Calculated properties

Crystal & Space group & System & Theory & Result \\
\hline
Cs2AgCl & Cmcm & (001) surface, 4.9 Å film & AM05 & calculated direct gap E$_g$,dir 1.161 eV \\
Sc$_7$TaPt$_2$Pd$_4$Zn$_2$ & Cm, no. 8 & close dopant pair & r²SCAN & density of states N(E) averaged over approximately E$_F$ ± 0.4 eV 0.704 states/eV per atom \\